Simulation summary

Q: What does transition-state theory on r2SCAN+rVV10 give for one triplet O2 molecule in As₂Se₃ with an amorphous structure (diffusion bottleneck in a single cell, its center 1.79 Å from the closest atom of the guest-free glass, closest contact d(O–Se) = 2.81 Å) (remark: not checked against measurements; a learned potential made the glass; the search can miss sites where the gas takes an electron or reacts; a lower path may be missing; the top is approximate, as no saddle converged; uncertain by an order of magnitude or more; a real film may be far more permeable)?
A: The cell-specific log10 permeability (mol/(m s Pa), dilute gas, T = 25 °C) is -27.4, the cell-specific log10 permeability (mol/(m s Pa), dilute gas, T = 200 °C) is -22.8 and the cell-specific log10 permeability (mol/(m s Pa), dilute gas, T = 400 °C) is -20.4.

Task: estimate the transition-state theory on r2SCAN+rVV10 result for one HF molecule in borosilicate glass (BSG) with 4 B atoms per 15 Si atoms (Si₃₀B₈O₇₂ cell) (at one cell's bottleneck, in a ring of 6 Si, 2 B and 8 O atoms, centred 2.03 Å from the nearest atom of the undisturbed glass, closest contact H to O 1.54 Å) (remark: not checked against measurements; the glass is a bond-switching model; uncertain by an order of magnitude or more; a real film may be far more permeable).
Answer: cell-specific log10 permeability (mol/(m s Pa), dilute gas, T = 200 °C) -16.8, cell-specific log10 permeability (mol/(m s Pa), dilute gas, T = 400 °C) -16.3 and cell-specific log10 permeability (mol/(m s Pa), dilute gas, T = 900 °C) -15.7